Within r2SCAN meta-GGA, Al3OsTa2 (space group P6_3/mmc) is found to have a total magnetic moment per atom of 0.00 μ_B/atom. Within r2SCAN meta-GGA, SnCd2SiP4 (space group I-4) is found to have a total magnetic moment per atom of 0.00 μ_B/atom. AlGaCaSi (space group Cmcm) was studied in r2SCAN meta-GGA, where its total magnetic moment per atom equals 0.00 μ_B/atom. Within HSE06 hybrid DFT, Hf2SnO5 (space group P21/c) is found to have a total magnetic moment per atom of 0.00 μ_B/atom.